Calculated properties

| crystal | space group | system | functional | remark | result |
|---|---|---|---|---|---|
| NiTa2Te2O10 | P-1, #2 | - | r2SCAN+U | - | maximum phonon wavenumber 877 cm⁻¹; frequency of the highest longitudinal optical (LO) mode at the Γ point 877 cm⁻¹; average phonon frequency ⟨ω⟩ 362 cm⁻¹; Debye temperature from the mean phonon frequency 694 K; largest phonon DOS gap 13 cm⁻¹; energy of zero-point lattice vibrations 67.3 meV per atom |
| WMo3 | Fm-3m | - | DFT-r2SCAN | - | rms atomic displacement of tungsten per Cartesian direction at 0 K 0.026 Å; rms atomic displacement of molybdenum per Cartesian direction at 0 K 0.030 Å |
| Ca4Mg3H14 | P-62m | - | DFT-r2SCAN | - | maximum Pockels coefficient r_max 0.58 pm/V; maximum electro-optic figure of merit n³r 4.81 pm/V; largest n³r divided by the dielectric constant along the field 0.34 pm/V |
| Ba2RuH6 | Fm-3m, #225 | n-type conduction | r2SCAN with spin–orbit coupling | - | thermopower at 300 K for a doping level of 1e+18 cm⁻³ -671 μV/K; thermopower at 300 K for a doping level of 1e+19 cm⁻³ -473 μV/K; thermopower at 300 K for a doping level of 1e+20 cm⁻³ -278 μV/K; thermopower at 300 K for a doping level of 1e+21 cm⁻³ -102 μV/K |
| Ag2CdSiTeSe3 | Cm, #8 | - | r2SCAN with spin–orbit coupling | The undoped crystal's own electrons and holes change the coefficient by 10 μV/K or more up to 10¹⁸ per cm³ at 600 K and up to 10¹⁹ at 900 K, and the second set's often at heavier doping and lower temperature too. Those values, of which some even have their sign reversed, hang on the gap, and on giving electrons and holes the same relaxation time. r2SCAN usually makes a gap too narrow. HSE06 gives these bands a gap of 1.20 eV | carrier concentration n = p in the undoped material at 600 K 3.4e+16 per cm³; carrier concentration n = p in the undoped material at 900 K 6.3e+17 per cm³ |
| Fe2P2O7 (iron(II) diphosphate) | P-1, #2 | - | r2SCAN+U and HSE06 | - | highest longitudinal-optic (LO) polar mode frequency 1220 cm⁻¹ |
| TlTmTe2 | R-3m, #166 | at 300 kelvin | r2SCAN+rVV10 | - | median mean free path of heat carriers 15 nm; median v_g of heat-carrying phonons 1.4 km s⁻¹; median lifetime of heat-carrying phonons 10 ps |
| GaTiSbO6 | P42nm | holes | HSE06 with spin–orbit coupling | - | thermopower at 600 K for a doping level of 1e+18 cm⁻³ 635 μV/K; thermopower at 600 K for a doping level of 1e+19 cm⁻³ 437 μV/K; thermopower at 600 K for a doping level of 1e+20 cm⁻³ 244 μV/K; thermopower at 600 K for a doping level of 1e+21 cm⁻³ 88 μV/K |
| NiPt3 | P4/mmm | - | DFT-r2SCAN | - | u_rms,∥c(Ni, 298 K) 0.066 Å; rms displacement of Ni perpendicular to c at 298 K 0.073 Å; u_rms,∥c(Pt, 298 K) 0.067 Å; rms displacement of Pt perpendicular to c at 298 K 0.063 Å |
| AgZn2AlTe4 | I-42m, #121 | - | r2SCAN+rVV10 | - | specific heat capacity at constant volume c_V (T = 298 K) 0.245 kJ/(kg K) |
| V2O5 (divanadium pentoxide) | P21/c, #14 | hole-type charge carriers | r2SCAN with spin–orbit coupling | The holes are so heavy that they may hop rather than move in bands, which the calculation assumes | thermopower at 900 K for a doping level of 1e+18 cm⁻³ 871 μV/K; thermopower at 900 K for a doping level of 1e+19 cm⁻³ 673 μV/K; thermopower at 900 K for a doping level of 1e+20 cm⁻³ 474 μV/K; thermopower at 900 K for a doping level of 1e+21 cm⁻³ 276 μV/K |
| B20 PtGa | - | hole-type charge carriers | r2SCAN with spin–orbit coupling | The undoped crystal's own electrons and holes change the coefficient by 10 μV/K or more up to 10²¹ per cm³ at 300 K, up to 10²¹ at 600 K and up to 10²¹ at 900 K, and the second set's often at heavier doping and lower temperature too. Those values hang on the overlap, and on giving electrons and holes the same relaxation time. HSE06 gives these bands no gap | peak thermoelectric power factor per relaxation time at 300 K 5.4 ×10¹⁰ W/(m K² s); peak thermoelectric power factor per relaxation time at 600 K 20 ×10¹⁰ W/(m K² s); peak thermoelectric power factor per relaxation time at 900 K 33 ×10¹⁰ W/(m K² s) |
| Cd2(SO4)(OH)2 | C2/c, #15 | hole-type charge carriers | r2SCAN with spin–orbit coupling | - | thermopower at 900 K for a doping level of 1e+18 cm⁻³ 780 μV/K; thermopower at 900 K for a doping level of 1e+19 cm⁻³ 582 μV/K; thermopower at 900 K for a doping level of 1e+20 cm⁻³ 385 μV/K; thermopower at 900 K for a doping level of 1e+21 cm⁻³ 194 μV/K |
| CuSc5S8 | F-43m, #216 | - | DFT-r2SCAN | - | static relative permittivity 14.6 |
| La2YB10O19 | C2, #5 | - | DFT-r2SCAN | - | total magnetic moment per atom 0.03 μ_B/atom |
| MgBe2As2 | P-3m1, #164 | hole-type charge carriers | r2SCAN with spin–orbit coupling | The undoped crystal's own electrons and holes change the coefficient by 10 μV/K or more up to 10¹⁸ per cm³ at 900 K, and the second set's often at heavier doping and lower temperature too. Those values hang on the gap, and on giving electrons and holes the same relaxation time. r2SCAN usually makes a gap too narrow. HSE06 gives these bands a gap of 0.84 eV | thermopower at 600 K for a doping level of 1e+18 cm⁻³ 516 μV/K; thermopower at 600 K for a doping level of 1e+19 cm⁻³ 324 μV/K; thermopower at 600 K for a doping level of 1e+20 cm⁻³ 167 μV/K; thermopower at 600 K for a doping level of 1e+21 cm⁻³ 64 μV/K |